## CpMo(CO)3H/purge/(CH3)3CNH2/purge recipe for thermal ALD of Mo on Mo(110), doses: 10 Pa for 2 s then 100 Pa for 10 s, with 5 s purges
a mean-field microkinetic model on r2SCAN+rVV10//rev-vdW-DF2 (worse than guessing on published processes) results
remark: this model missed its lab check; the model has no sink for the precursor's carbon, so any that stays limits growth; no growth of Mo, with solid C favoured; that may be false, as this functional puts deposition too far uphill; not yet steady
net Mo growth per cycle (200 °C): 0.013 atoms/nm²